HSE06-D3(BJ)//r2SCAN+rVV10 gives the reaction La* + 3 F* + Si(CH3)3(OCH3)(g) → La vacancy + LaF2(OCH3)(g) + SiF(CH3)3(g) at a top La atom (originally bonded to 9 F) on (0001) surface of LaF₃ (in-plane supercell area: 1.33 nm2) (remark: r2SCAN+rVV10 missed its lab check on which materials etch) a ΔE_rxn per atom removed (overall reaction) of 5.96 eV. r2SCAN+rVV10 predicts that the reaction Zn* + 2 F* + 2 PEt3(g) → Zn vacancy + ZnF2(PEt3)2(g) at a top Zn atom (originally bonded to 4 F and 1 O) on fluorinated wurtzite ZnO(10-10), with 11.9 F per nm² (1.34 nm² cell) (remark: not checked against measurements; the surface is metastable, as it has a lower form) has a ΔE_rxn per atom removed (overall reaction) of 0.36 eV.